Computed values

At the r²SCAN+rVV10 level, cubic K2BiTaO6 (potassium bismuth tantalum oxide) [Fm-3m, no. 225] shows a calculated smallest valence-to-conduction band separation at the same k-point of 1.27 eV. At the HSE06 level, orthorhombic calcium zirconium trioxide shows a calculated smallest valence-to-conduction band separation at the same k-point of 5.66 eV. According to r2SCAN, cubic RaSrSn2O6 (radium strontium tin oxide) [Fm-3m, no. 225] has a calculated smallest valence-to-conduction band separation at the same k-point of 1.61 eV. At the HSE06 level, orthorhombic caustic soda shows a calculated smallest valence-to-conduction band separation at the same k-point of 4.95 eV. At the HSE06 level, trigonal CaBe2As2 (calcium beryllium arsenide) [P-3m1, no. 164] shows a calculated smallest valence-to-conduction band separation at the same k-point of 2.10 eV. At the HSE06 level, layered perovskite K2SrTa2O7 shows a calculated smallest valence-to-conduction band separation at the same k-point of 4.09 eV. According to HSE06, KAu(IO3)4 [P-1] has a calculated smallest valence-to-conduction band separation at the same k-point of 3.18 eV. At the HSE06 level, wurtzite gallium mononitride shows a calculated smallest valence-to-conduction band separation at the same k-point of 3.20 eV. In the lab, it shows a band gap of 3.4 eV (bulk). At the HSE06 level, rhombohedral La2GeI2 [R-3m, no. 166] shows a calculated smallest valence-to-conduction band separation at the same k-point of 0.77 eV. According to HSE06, monoclinic ScRhV2O8 (scandium rhodium vanadium oxide) [C2/m, no. 12] has a calculated smallest valence-to-conduction band separation at the same k-point of 3.31 eV. According to HSE06, orthorhombic gallium oxide chloride [Pmmn, no. 59] has a calculated smallest valence-to-conduction band separation at the same k-point of 5.55 eV. At the HSE06 level, monoclinic In2ThI6 (indium thorium iodide) [P2_1/c, no. 14] shows a calculated smallest valence-to-conduction band separation at the same k-point of 3.01 eV. At the HSE06 level, tetragonal thallous tetrafluoroborate [I4_1/amd, no. 141] shows a calculated smallest valence-to-conduction band separation at the same k-point of 7.15 eV. At the HSE06+D3 level, tetragonal CdGaAlTe4 (cadmium gallium aluminum telluride) [I-4, no. 82] shows a calculated smallest valence-to-conduction band separation at the same k-point of 1.66 eV and a theoretical density of 5.62 g cm⁻³. At the HSE06 level, γ-BIBO shows a calculated smallest valence-to-conduction band separation at the same k-point of 5.10 eV. According to r2SCAN, rhombohedral Ba2LaSbO6 [R-3, no. 148] has a calculated smallest valence-to-conduction band separation at the same k-point of 4.91 eV.